Simulation summary

| Formula | Case | Functional | Remark | Result |
|---|---|---|---|---|
| TiN(100) (clean surface) | surface Ti atom (bonded to 5 N, and to 2 C of the adsorbate; 0.4 Å above the adsorbate-free surface's top heavy atom) beside intact adsorbed 3-hexyne, adsorbed at a surface density of 0.86 × 10¹⁴ per cm² | PBEsol ΔSCF on r2SCAN+rVV10 geometries | its lab check passed, but had no case like this; its calibration, in a metal, may not carry over; a bond of the surface opens | Ti 2p3/2 binding energy (referenced to the Fermi level, calibrated to one measured line) 454.71 eV |
| two-atom system of uncharged Cr and Re in free space | lowest electronic state found, relative to the separated-atom limit | scalar-relativistic PBE0 | not checked against measurements; lacks spin-orbit coupling, which matters here | E_int at R = 1 Å 124.5 eV; E_int at R = 1.1 Å 72.18 eV; E_int at R = 1.2 Å 41.22 eV; E_int at R = 1.3 Å 22.77 eV; E_int at R = 1.4 Å 12.14 eV; E_int at R = 1.5 Å 6.096 eV |
| otherwise H-covered Si(001)-2×1 | reaction GaCl3(g) → GaCl2* + Cl* (dissociative adsorption) at the two atoms of one dimer (bare Si and bare Si), 2.36 nm² cell | rev-vdW-DF2//r2SCAN+rVV10 | not checked against measurements | reaction energy with the separated reactants as the zero of energy, to the product -2.67 eV |
| low-density a-InGaZnO4 model with ρ = 5.53 g·cm⁻³ | O atom (bonded to 2 In and 1 Ga; 3.02 Å from the defect) at an O vacancy holding two H (charge +2; as one H on metal and a hydroxyl; the missing O was bonded to 4 In; nearest metals In at 2.3 Å, In at 2.3 Å, In at 2.3 Å, In at 2.6 Å and Ga at 3.6 Å) | HSE06 on r2SCAN geometries | such values missed their lab check; a learned potential made the glass | ¹⁷O quadrupolar coupling constant C_Q 5.16 MHz |